DFT results

rearranged, initially bare β-Si3N4(0001) with 1.3 N/nm² each replaced by 3 F, 1.50 nm² cell / r2SCAN+rVV10 (remark: a rebuilt layer, which a real surface needn't reach) / shift of the vacuum level from the unmodified surface, relative to the potential deep in the slab: 0.52 eV
anatase TiO2(001) with 4.7 terminal OH nm⁻², after Cl substitution of 3.1 OH nm⁻², 1.28 nm² cell / RPBE//r2SCAN+rVV10 / shift of the vacuum level from the unmodified surface, relative to the potential deep in the slab: 0.68 eV
bare buckled-dimer Ge(100), p(2×2) cell, following bromine adsorption to 12.5 × 10¹⁴ cm⁻², 1.28 nm² cell / rev-vdW-DF2//r2SCAN+rVV10 (remark: a rebuilt layer, which a real surface needn't reach; r2SCAN+rVV10 missed its lab check on level shifts) / shift of the vacuum level from the unmodified surface, relative to the potential deep in the slab: 1.29 eV
α-quartz SiO2(0001) with 9.7 geminal silanols per nm², after adsorbing 0.7 HCl per nm², 1.44 nm² cell / HSE06//r2SCAN+rVV10 / shift of the vacuum level from the unmodified surface, relative to the potential deep in the slab: 0.14 eV
HCl/hydroxylated m-HfO2(001), θ(HCl) = 0.9 nm⁻², bridging OH before adsorption 7.6 nm⁻², 1.05 nm² cell / r2SCAN+rVV10 / shift of the vacuum level from the unmodified surface, relative to the potential deep in the slab: 0.06 eV
F-covered AlN(10-10) at a coverage of 8.6 F atoms/nm², starting from the clean surface, 0.93 nm² cell / r2SCAN+rVV10 (remark: a rebuilt layer, which a real surface needn't reach) / shift of the vacuum level from the unmodified surface, relative to the potential deep in the slab: 1.76 eV
bare buckled-dimer Si(100), p(2×2) cell, following hydrogen adsorption to 1.7 × 10¹⁴ cm⁻², 1.18 nm² cell / rev-vdW-DF2//r2SCAN+rVV10 (remark: r2SCAN+rVV10 missed its lab check on level shifts) / shift of the vacuum level from the unmodified surface, relative to the potential deep in the slab: -0.07 eV
fluorinated monoclinic ZrO2(001) with 7.5 bridging F/nm², after adsorption of 5.6 HF/nm², 1.07 nm² cell / HSE06//r2SCAN+rVV10 (remark: a rebuilt layer, which a real surface needn't reach) / shift of the vacuum level from the unmodified surface, relative to the potential deep in the slab: -0.02 eV
initially bare InP(110), after adsorbing 5.4 H per nm², 1.47 nm² cell / rev-vdW-DF2//r2SCAN+rVV10 (remark: r2SCAN+rVV10 missed its lab check on level shifts) / shift of the vacuum level from the unmodified surface, relative to the potential deep in the slab: -0.29 eV
rutile-type SnO2(110) slab with 7.0 HCl per nm² adsorbed on its originally bare surface, 1.29 nm² cell / rev-vdW-DF2//r2SCAN+rVV10 (remark: a rebuilt layer, which a real surface needn't reach; sensitive to the slab's thickness) / shift of the vacuum level from the unmodified surface, relative to the potential deep in the slab: 0.33 eV
OH-covered bixbyite-type In2O3(111) with 3.4 nm⁻² bridge-bonded OH, after one-for-one Br-for-OH exchange of 3.4 OH nm⁻², 1.78 nm² cell / HSE06//r2SCAN+rVV10 / shift of the vacuum level from the unmodified surface, relative to the potential deep in the slab: 1.65 eV
initially bare wurtzite ZnO(10-10) with 4.5 O per 100 Å² each replaced by 2 Br, 1.34 nm² cell / rev-vdW-DF2//r2SCAN+rVV10 (remark: a rebuilt layer, which a real surface needn't reach) / shift of the vacuum level from the unmodified surface, relative to the potential deep in the slab: 0.53 eV